According to DFT-LDA, NbMo5N3 (space group #156) has a density of states within about 0.2 eV of the Fermi energy of 0.558 states/eV per atom. At the PET-MAD-S 1.6 (machine-learned potential) level, palladium diphosphide (space group #205) shows a polycrystalline longitudinal elastic wave velocity vl of 6.404 km s⁻¹, an isotropic aggregate VS of 3.502 km s⁻¹ and a θD^el of 463.4 K. At the r²SCAN level, Pd2AgSn (space group P4/mmm) (remark: doubtful: it relaxed to a cell whose proportions differ from the given one's by over 8%; without LO-TO splitting) shows a highest phonon wavenumber at q = 0 (without LO–TO splitting) of 181 cm^-1. According to HSEsol, BeCd5S4Te2 (space group #156) has a calculated minimum direct energy gap of 0.549 eV. According to GGA-PBEsol, TaWMo2Co12 (space group #187) (-1% biaxial strain in the (0001) plane) has a calculated band gap of 0.00 eV. According to TASK, tetragonal lead titanate (space group #99) has a hole effective mass (harmonic mean over directions) of 0.626 m₀. According to GGA-PBEsol, ZrRuIr2 (space group #123) has a θD^el of 400.1 K. At the r²SCAN level, Ti2NbVO8 (space group #10) (+1.5% biaxial strain in the (001) plane, other dimensions held) shows a highest spin moment of any atom of 1.766 μ_B, an E_strain of 8.602 meV/atom and a mean biaxial stress (tension positive) of 5.914 GPa. According to DFT-LDA, Na5H4F (space group #166) (+0.5% biaxial strain in the (0001) plane) has a calculated band gap of 3.19 eV. According to MGGAC, Cd6TiO8 (space group Fm-3m) (at 2 GPa) has a calculated minimum direct energy gap of 1.094 eV. According to r2SCAN+rVV10, PtNiF2 (space group #166) has a lattice parameter a of 2.748 Å, a c of 25.83 Å, a mass per unit volume of 8.601 g/cm^3, an average nearest-neighbor distance of 2.158 Å, a shortest center-to-vertex distance in the F coordination polyhedron of 1.961 Å and a longest F–X distance (X = first-shell neighbor) of 1.961 Å. At the DSH level, C18H8N4O2 (space group #12) (at 4 GPa) shows a calculated band gap of 3.03 eV. According to r2SCAN+D3(BJ)-ATM, Ga4B2N4AsP (space group #8) has a calculated minimum direct energy gap of 1.372 eV. According to DD-r2SCANH, C6H4BBrO2 (space group #15) has a calculated band gap of 6.46 eV. According to revTPSS, KAlSe2 (space group #140) has an energy at which optical absorption first reaches 10 per micrometre of 3.985 eV, a reflectance at 589 nm of 17.30 %, a n(589 nm) of 2.425, an extinction coefficient at 589 nm of 0.000, a n(193 nm) of 2.043 and an extinction coefficient at 193 nm of 2.099. According to GGA-PBEsol, Y6Co4AgAu (space group #139) has a c13 of 67.24 GPa, a c33 of 146.7 GPa, a c44 of 34.42 GPa, a highest spin moment of any atom of 0.617 μ_B, a Poisson's ratio from the Hill-averaged bulk and shear moduli of 0.319 and a polycrystalline longitudinal elastic wave velocity vl of 4.292 km s⁻¹.